Crystal; Space group; System; Method; Remark; Result
MnPt4CoNi3; Imm2, No. 44; +2% biaxial strain in the (001) plane; MACE-MPA-0 (machine-learned potential); -; "energy relative to the unstrained structure 11.28 meV atom⁻¹; mean in-plane stress (negative in compression) 6.547 GPa"
Fe9CoPt2; C2/m, No. 12; +4.5% biaxial strain in the (001) plane, other dimensions held; SevenNet-l3i5 (machine-learned potential); -; "energy relative to the unstrained structure 57.55 meV atom⁻¹; mean in-plane stress (negative in compression) 14.48 GPa"
Ta8NiC4S8; R-3m, No. 166; +1% biaxial strain in the (0001) plane, other dimensions held; PET-OMat-S (machine-learned potential); -; "energy relative to the unstrained structure 2.957 meV atom⁻¹; mean in-plane stress (negative in compression) 3.039 GPa"
AgZnGaSe3; Cm, No. 8; +1% uniaxial strain along [010]; MACE-MPA-0 (machine-learned potential); -; "energy relative to the unstrained structure 0.379 meV atom⁻¹; uniaxial stress (tension positive) 0.480 GPa"
Ti3Ni2Zn; P4/mmm, No. 123; +1.5% shear strain between [001] and [110]; PET-OMat-S (machine-learned potential); -; "energy relative to the unstrained structure 0.553 meV atom⁻¹; shear stress σ_s 0.824 GPa"
Ca2Ni6Cu3Ag; Imm2, No. 44; +1.5% uniaxial strain along [001]; MACE-MPA-0 (machine-learned potential); -; "energy relative to the unstrained structure 1.262 meV atom⁻¹; uniaxial stress (tension positive) 1.794 GPa"
Hg3SSe2; P3m1, No. 156; +2% uniaxial strain along [0001], other dimensions held; MACE-MPA-0 (machine-learned potential); -; "energy relative to the unstrained structure 2.595 meV atom⁻¹; uniaxial stress (tension positive) 1.391 GPa"
antifluorite Mg2C; -; -2% uniaxial strain along [111]; vdW-DF-cx; -; "energy relative to the unstrained structure 2.400 meV atom⁻¹; uniaxial stress (tension positive) -2.558 GPa"
MgHg5S2Te4; P3m1; +2.4% biaxial strain in the (0001) plane; PBEsol; -; "energy relative to the unstrained structure 7.978 meV atom⁻¹; mean in-plane stress (negative in compression) 1.726 GPa"
WCo2Ni; P4/mmm, No. 123; -1.2% uniaxial strain along [001]; SevenNet-0 (machine-learned potential); -; "energy relative to the unstrained structure 0.852 meV atom⁻¹; uniaxial stress (tension positive) -1.922 GPa"
Al5Ga3N8; C222, No. 21; -1.5% uniaxial strain along [100]; r²SCAN; -; "energy relative to the unstrained structure 3.327 meV atom⁻¹; uniaxial stress (tension positive) -8.065 GPa"
TaV2Si6; C222, No. 21; -1.5% biaxial strain in the (001) plane; PET-MAD-S 1.6 (machine-learned potential); -; "energy relative to the unstrained structure 7.923 meV atom⁻¹; mean in-plane stress (negative in compression) -6.673 GPa"
kesterite Ag2ZnSiS4; -; -4.5% biaxial strain in the (001) plane; SevenNet-l3i5 (machine-learned potential); -; "energy relative to the unstrained structure 17.57 meV atom⁻¹; mean in-plane stress (negative in compression) -3.001 GPa"
PdN2F14; I4/m, No. 87; +1.5% biaxial strain in the (001) plane; PET-OMAD-S+D3(BJ) (machine-learned potential); -; "energy relative to the unstrained structure 0.400 meV atom⁻¹; mean in-plane stress (negative in compression) 0.284 GPa"
AuAgPd2In2; P3m1; +1% biaxial strain in the (0001) plane; r²SCAN; doubtful; energy relative to the unstrained structure 2.681 meV atom⁻¹
YbCo2Ga2; I4/mmm; -3% biaxial strain in the (001) plane; MACE-MPA-0 (machine-learned potential); -; "energy relative to the unstrained structure 10.22 meV atom⁻¹; mean in-plane stress (negative in compression) -3.239 GPa"
Rb2KAs; P6_3/mmc, No. 194; +0.5% biaxial strain in the (0001) plane; r²SCAN; -; "energy relative to the unstrained structure 0.185 meV atom⁻¹; mean in-plane stress (negative in compression) 0.161 GPa"
Cd2SeTe; P3m1, No. 156; +4.5% shear strain between [0001] and [11-20]; MACE-MPA-0+D3(BJ) (machine-learned potential); -; "energy relative to the unstrained structure 1.970 meV atom⁻¹; shear stress σ_s 0.432 GPa"
Ba3Ag3Cd2InGe6; F222, No. 22; +2.25% shear strain between [010] and [100]; PET-MAD-S 1.6 (machine-learned potential); -; "energy relative to the unstrained structure 1.656 meV atom⁻¹; shear stress σ_s 0.952 GPa"
RbSc5Te4Se4; Cm, No. 8; +1.2% biaxial strain in the (001) plane; PBEsol; -; "energy relative to the unstrained structure 1.635 meV atom⁻¹; mean in-plane stress (negative in compression) 0.822 GPa"
AlBPSb; Pm, No. 6; -1% biaxial strain in the (001) plane; r²SCAN; -; "energy relative to the unstrained structure 2.417 meV atom⁻¹; mean in-plane stress (negative in compression) -1.831 GPa"
scheelite ScVO4; -; +1% biaxial strain in the (001) plane; r²SCAN; -; "energy relative to the unstrained structure 2.031 meV atom⁻¹; mean in-plane stress (negative in compression) 3.361 GPa"
Ge3Si4C3; Cm, No. 8; +0.5% biaxial strain in the (100) plane; GFN1-xTB (tight binding); -; "energy relative to the unstrained structure 0.477 meV atom⁻¹; mean in-plane stress (negative in compression) 1.083 GPa"
In6P3AsSb2; P3m1, No. 156; +2% uniaxial strain along [0001]; OFR2; -; "energy relative to the unstrained structure 3.787 meV atom⁻¹; uniaxial stress (tension positive) 1.730 GPa"